formula  symmetry  case  functional  result
VTaC2  P4mm  -  PET-OMAD-S (machine-learned potential)  G_VRH 173.7 GPa; isotropic Young's modulus in the Voigt–Reuss–Hill (VRH) scheme 434.9 GPa; C11 536.7 GPa; C12 231.7 GPa; C13 127.3 GPa; C33 589.7 GPa
TiSiC2  No. 115  -1% uniaxial strain along [001]  HSE12s  calculated lowest direct bandgap 1.085 eV